First-principles data

Compound & Space group & Case & Functional & Remark & Result \\
\hline
tetragonal Mn2FeIr & #123 & - & r²SCAN & - & energy lowering from the most stable collinear to a non-collinear spin structure 47.0 meV per magnetic atom; noncollinear stabilization energy with the crystal structure held fixed 47.9 meV per magnetic atom; stabilisation energy of non-coplanar magnetic order with respect to the lowest-energy planar or collinear order 0.0 meV per magnetic atom; stabilization energy of the most stable spin configuration found, collinear or not, relative to the trial's own configuration 47.0 meV per magnetic atom; spin-spin angle θij of the nearest noncollinear pair 157 degrees; net moment per magnetic atom from an unconstrained noncollinear calculation 0.45 Bohr magnetons \\
tetragonal Mn2AlGe & #139 & (112) slab & r²SCAN & - & work function Φ 4.42 eV \\
PrZn3MnN4 & P21/m & - & r²SCAN & 4f levels left out & calculated band gap 0.00 eV \\
triclinic CaPd5C3 & #2 & - & r²SCAN & the magnetic order is undecided & net spin moment 0.03 μB per atom \\
monoclinic Pd3Au8 & #12 & - & r²SCAN & - & calculated density 17.08 g cm⁻³; E_compound − E_competing phases -3 meV per atom; atomisation energy per atom 3.71 eV atom⁻¹; total density of states (TDOS) at EF 0.26 per eV per atom \\
YZrNi2Si2 & P63/mmc & - & r²SCAN & - & calculated band gap 0.00 eV \\
cubic Ni2Au & #227 & - & r²SCAN & - & calculated density 13.69 g cm⁻³; E_compound − E_competing phases 140 meV per atom; atomisation energy per atom 4.10 eV atom⁻¹; total density of states (TDOS) at EF 0.81 per eV per atom \\
rhombohedral InMoO3 & #161 & - & r²SCAN & - & calculated density 6.99 g cm⁻³; E_compound − E_competing phases 185 meV per atom; atomisation energy per atom 5.01 eV atom⁻¹ \\